Formula & Case & Theory & Remark & Result \\
\hline
transport of a substitutional Si atom with an accompanying vacancy on the Al sublattice along the Σ3 (111)[1-10] symmetric tilt grain boundary of CsCl-prototype RhAl & - & r2SCAN & not checked against measurements & migration barrier E$_{m}$, [1-10] direction 2.08 eV; migration barrier E$_{m}$, [11-2] direction 2.08 eV; lowest activation energy for migration along the boundary minus that in the bulk -0.28 eV; migration barrier in the easiest direction minus the bulk's, plus the segregation energy -1.48 eV \\
polar orthorhombic (Pca21) HfO$_{2}$ with Y on 6.25% of the cation sites and compensating vacancies on 1.56% of the O sites & clamped to the polar phase's (111) plane at -3% biaxial strain, in its own lowest orientation, one quasi-random Hf30Y2O63 cell & HSE06 on r2SCAN+rVV10 geometries & not checked against measurements & ΔE relative to the polar Pca2_1 film -5.6 meV per formula unit \\
fluorinated α-Al2O3(0001), with 15.3 bridging F per nm², then modified (O replaced by 2 F: 0.7 per nm²) & recoil ejection of O from the surface, kick along the outward normal to the O atom, which has 3 O-Al bonds to the surface and lies 4.54 Å below the highest atom, 1.37 nm² cell at 0 K & r2SCAN+rVV10 on r2SCAN geometries & not checked against measurements & rigid dissociation energy for loss of neutral O (no atoms relaxed) 10.38 eV \\
hydroxylated m-HfO$_{2}$(-111) (2.3 terminal OH and 2.3 μ-OH per nm²) & band of the symmetric Si-Cl stretch of Cl bonded to Si (mixed with the Hf-O stretch of O bonded to Hf and Si; Si-Si stretch of Si bonded to three Cl and Si; the higher in wavenumber of 2 such; one mode per cell) at the reacting site after the step O-H* + Si2Cl6 → O-Si(SiCl3)Cl2* + HCl (SiCl3 = trichlorosilyl), 1.3 nm² cell & PBEsol & the product may have lower forms & average bond length for the stretching mode 2.059 Å \\